## HfTi3C2N2 (R-3m, No. 166)
HSE06 results
density of electronic states g(E) within roughly 0.4 eV on either side of the Fermi level: 0.254 states/eV per atom

## AlB2-type MgB2 (P6/mmm)
vdW-DF-cx results
density of electronic states g(E) within roughly 0.4 eV on either side of the Fermi level: 0.219 states/eV per atom

## TaWMo2N4 (C2), neutral Mo vacancy (site 1 of 2), 24-atom cell
r2SCAN+SOC results
density of electronic states g(E) within roughly 0.4 eV on either side of the Fermi level: 0.325 states/eV per atom

## CoAl4 (I4/mmm, No. 139)
PBEsol results
density of electronic states g(E) within roughly 0.4 eV on either side of the Fermi level: 0.441 states/eV per atom

## Ag5In (P-62m)
HSE06 results
density of electronic states g(E) within roughly 0.4 eV on either side of the Fermi level: 0.246 states/eV per atom

## Mg4IrRhSn2 (P-6m2, No. 187), Rh_Ir^0 defect, 32-atom simulation cell
HSE03 results
density of electronic states g(E) within roughly 0.4 eV on either side of the Fermi level: 0.339 states/eV per atom

## MoReSn2S8 (P1, No. 1), Ge_Sn defect (site 1 of 2), 1 of 6 replaced
HSE06 results
density of electronic states g(E) within roughly 0.4 eV on either side of the Fermi level: 0.194 states/eV per atom

## Pd5HgSe (P4/mmm), neutral Pd vacancy (12-fold site), 28-atom cell
r2SCAN results
density of electronic states g(E) within roughly 0.4 eV on either side of the Fermi level: 0.386 states/eV per atom

## ScPdCuSn (F-43m, No. 216)
vdW-DF2 results
density of electronic states g(E) within roughly 0.4 eV on either side of the Fermi level: 0.381 states/eV per atom

## G-phase MnAl12, Pd_Al defect, 1 of 24 replaced
r2SCAN results
density of electronic states g(E) within roughly 0.4 eV on either side of the Fermi level: 0.358 states/eV per atom

## Rb2NbCl6 (Fm-3m, No. 225), Bi_Nb defect, 1 of 4 replaced
vdW-DF3-opt1 results
remark: doubtful: the average over energy may be far from the value at the Fermi level itself, and can even change the other way
density of electronic states g(E) within roughly 0.4 eV on either side of the Fermi level: 0.598 states/eV per atom

## La2Pt8P (Cm, No. 8), V_Pt^0 defect (site 5 of 5), 33-atom simulation cell
HSE12 results
density of electronic states g(E) within roughly 0.4 eV on either side of the Fermi level: 0.333 states/eV per atom

## CuZnO2 (P3m1), Bi substituting for Cu, 11.1% Bi
r2SCAN results
density of electronic states g(E) within roughly 0.4 eV on either side of the Fermi level: 0.630 states/eV per atom

## Ti5AlPb2 (I4/mcm)
PBEsol results
density of electronic states g(E) within roughly 0.4 eV on either side of the Fermi level: 1.136 states/eV per atom

## Hf3Ir3Co3Al2In (Imm2)
r2SCAN+rVV10 results
density of electronic states g(E) within roughly 0.4 eV on either side of the Fermi level: 0.269 states/eV per atom
spin polarization around the Fermi energy: 83.54 %
largest single-site spin moment (m_max): 1.319 Bohr magnetons

## ScNi2Zn10 (P-1)
optB88-vdW results
density of electronic states g(E) within roughly 0.4 eV on either side of the Fermi level: 0.437 states/eV per atom

## Sr3Pt4Zn4 (C2/m, No. 12)
BEEF-vdW results
density of electronic states g(E) within roughly 0.4 eV on either side of the Fermi level: 0.344 states/eV per atom

## 1T-niobium disulfide (P-3m1, No. 164), Si_S defect, 1 of 18 replaced
r2SCAN results
density of electronic states g(E) within roughly 0.4 eV on either side of the Fermi level: 0.487 states/eV per atom

## face-centered cubic silver, Rh_Ag defect, 1 of 27 replaced
HSE06 results
remark: doubtful
density of electronic states g(E) within roughly 0.4 eV on either side of the Fermi level: 0.213 states/eV per atom

## HfMnPd14 (P4/mmm), neutral Mn-on-Pd antisite (site 2 of 5), 32-atom cell
SOGGA results
density of electronic states g(E) within roughly 0.4 eV on either side of the Fermi level: 1.172 states/eV per atom
spin polarization around the Fermi energy: 2.38 %
net spin magnetisation per cell: 8.989 Bohr magnetons
largest single-site spin moment (m_max): 3.816 Bohr magnetons

## Ta4Se3S5 (Cm)
rVV10 results
density of electronic states g(E) within roughly 0.4 eV on either side of the Fermi level: 0.483 states/eV per atom
VRH shear modulus G: 20.97 GPa
polycrystalline Young's modulus (Hill): 54.25 GPa
highest zone-center phonon frequency of the computed cell: 339.1 cm⁻¹
enthalpy of mixing ΔH_mix from the R-3m end members TaSe2 and TaS2: -0.143 meV per atom
Voigt-Reuss-Hill Poisson ratio ν_VRH: 0.294

## Ba4Ru3O10 (Cmce, No. 64), P_O defect (site 1 of 4), 1 of 20 replaced
r2SCAN+D3(BJ) results
density of electronic states g(E) within roughly 0.4 eV on either side of the Fermi level: 0.363 states/eV per atom
spin polarization around the Fermi energy: -39.27 %
net spin magnetisation per cell: 4.993 Bohr magnetons
largest single-site spin moment (m_max): 0.828 Bohr magnetons

## ZrZn2Al5 (P-1)
PBEsol results
density of electronic states g(E) within roughly 0.4 eV on either side of the Fermi level: 0.329 states/eV per atom

## PtPd3Ga4 (R3), In substituting for Ga (next to 6 Ga, 6 Pd and 1 Pt), 1 in 16
HSE06 results
density of electronic states g(E) within roughly 0.4 eV on either side of the Fermi level: 0.218 states/eV per atom